{"compound": "substitutional S on the Rh site at the Σ3 (111)[1-10] symmetric tilt grain boundary of CsCl-type RhAl", "system": "solute concentration at the boundary of 1 atom/0.61 nm²", "method": "PBEsol", "remark": "not checked against measurements; the solute relaxes over 1 Å off that site", "segregation energy from a substitutional site in bulk RhAl (negative if bound) (most stable site) [eV]": -1.76}
{"compound": "Cl on the Al site at the coincidence interface between RhAl(110) and O-terminated α-quartz SiO2(0001)", "system": "one solute atom per 1.25 nm², matched at 10:6 surface cells, rotated by 0°, SiO2 strained by 0.9% and -1.1%", "method": "r²SCAN", "remark": "not checked against measurements; an idealized interface, with no sites tried inside the SiO2; the partner has distorted; a lower structure may exist; a lower, rearranged form isn't counted; the solute relaxes over 1 Å off that site", "segregation energy from a substitutional site in bulk RhAl (negative if bound) (most stable site) [eV]": -2.91}